FeS2O6 [P-1] was studied in HSE06, where its calculated minimum vertical gap between the valence and conduction bands equals 3.81 eV.